Task: estimate the LAK with a full core hole on r2SCAN geometries result for an O atom (neighbours Zn at 1.98 Å (which has 4 O), In at 2.08 Å (5 O), In at 2.13 Å (5 O), In at 2.54 Å (4 O); 3.09 Å from the defect) at an O vacancy (charge 0; the missing O was bonded to 3 In; nearest metals In at 1.9 Å, In at 2.0 Å, In at 2.1 Å, Zn at 2.9 Å and Ga at 3.4 Å) in amorphous InGaZnO4 (cooled at 3 K/ps) (1 eV broadening, energy scale calibrated to ZnO's measured peak) (remark: not checked against measurements; a learned potential made the glass).
Answer: O K-edge absorption cross section at the 1st of 4 peaks 0.87 Mb, cross section at the 2nd of 4 maxima in the O K-edge NEXAFS 0.95 Mb, σ_peak (O K-edge XAS, peak 3 of 4) 0.71 Mb and absolute height of the 4th of 4 oxygen K-edge XAS peaks 0.42 Mb

Q: What does HSE give for a nearest-neighbor Y_Hf–N_O pair in ferroelectric orthorhombic HfO2 (energetically preferred configuration in each charge state) (remark: not checked against measurements)?
A: The min eig(Pij), elastic dipole tensor, q = +2, EF − E_VBM = 0 (positive for expansion) is 10.3 eV, the P2 (principal elastic dipole components ordered P1 ≤ P2 ≤ P3, positive = expansive), q = +2, EF = E_VBM is 19.4 eV and the largest principal elastic dipole component, q = +2, Fermi level referenced to and set at the VBM (positive sign for lattice dilation) is 21.2 eV.

Q: What does r2SCAN+rVV10 give for the reaction SiH3Cl(g) → SiH2Cl* + H* (dissociative adsorption; SiH2Cl goes to the Ge atom and H to the Sn atom) at the two atoms of one dimer (bare Ge and bare Sn) on otherwise H-covered Ge(001)-2×1 (2.56 nm² cell)?
A: The d(Si–Ge) at the TS (bond formed) is 2.66 Å, the d(H–Sn) at the TS (bond formed) is 1.94 Å, the TS bond length of the Si–H bond that is cleaved is 1.70 Å and the lower bound on the size of the imaginary frequency along the reaction coordinate at the TS is 144 1/cm.

Task: estimate the LAK with a full core hole on r2SCAN geometries result for an O atom (neighbours Ga at 1.93 Å (which has 5 O), Zn at 2.00 Å (5 O), Zn at 2.01 Å (4 O), Zn at 2.06 Å (4 O)) in Ga-Zn-O in the amorphous phase (Ga:Zn at. ratio 1:1) (no defects, quench #2, broadening = 1 eV, energy calibrated to expt. ZnO peak) (remark: such values missed their lab check; a learned potential made the glass).
Answer: leading-edge position of the O K-edge XAS at σ_abs = 0.25 Mb 532.32 eV, normalized first moment of the O K-edge XAS spectrum over 528–548 eV 538.86 eV, position of the 1st of 3 absorption peaks at the O K edge 534.5 eV, energy of the 2nd of 3 peaks in the O K-edge XANES 536.9 eV and photon energy at the 3rd of 3 O K-edge absorption maxima 543.7 eV

Q: What does PBE0-D3(BJ) on r2SCAN+rVV10 geometries give for the reaction Si-O + H2O → Si-OH + H-O of one molecule with one Si-O bond in TiSi2O6 (amorphous) (attack on Si with 4 O ligands, at one bond of length 1.66 Å selected for a low TS, leaving O attached to 1 Si and 1 Ti at 142° relative to the bond) (remark: the same calculation in r2SCAN+rVV10 missed its lab check on reaction energies; a learned potential made the glass; other bonds change too; the search is unsure in glasses with a metal; counted from a lower form of the glass)?
A: The ΔrE relative to the infinitely separated molecule and glass, negative if exoergic is -0.59 eV.

Q: What does HSE06 on r2SCAN geometries give for an O atom (bonded to 1 In and 2 Zn; to 1 Ga and 2 Zn without the defect; 2.16 Å from the defect) at an O vacancy holding one H (charge -1; as H on metal; the missing O was bonded to 1 Ga and 3 Zn; nearest metals Ga at 1.8 Å, Zn at 2.0 Å, Zn at 2.0 Å, Zn at 2.6 Å and In at 3.3 Å) in amorphous In-Ga-Zn oxide (In:Ga:Zn = 1:3:6) (remark: such values missed their lab check; a learned potential made the glass; it may ionize in a larger cell; metals trap two of the electrons, and in HSE06 such forms are almost never as stable as charge +1)?
A: The ¹⁷O quadrupole coupling constant (C_Q) is 3.86 MHz.

Q: What does r2SCAN+rVV10 give for the reaction Si-C + CH3OH → Si-OCH3 + H-C of one molecule with one Si-C bond in organosilicate glass (SiCOH) with 25% of its bridges as Si-CH2-Si (Si32C16O48H32 model) (single typical site: bond length 1.88 Å, Si under attack with 2 O and 2 C neighbors, departing C with 2 H and 2 Si neighbors and angles to the bond of 107°, 108° and 118°) (remark: barely checked against measurements; the glass is a bond-switching model; probably about 0.2 eV too low, to judge by coupled cluster on molecules)?
A: The relative TS energy ΔETS (w.r.t. the gas-phase reactant and guest-free glass) is 1.84 eV and the activation energy Ea from the lowest-energy pre-reaction state at the bond is 2.46 eV.

Q: What does RPBE on r2SCAN geometries give for Si on Ag's site in Ag in Fm-3m (remark: not checked against measurements)?
A: The solution energy of Si relative to bulk Si is 0.90 eV.